Calculated properties

rhombohedral Hf$_{5}$C$_{4}$N (space group #166) | OFR2 | density of states within about 0.2 eV of the Fermi level 0.147 states/eV per atom